AgAu (space group No. 164) was studied in HSE06, where its density of states within about 0.2 eV of the Fermi level equals 0.236 states/eV per atom and its mean Fermi velocity equals 14.75 10⁵ m/s.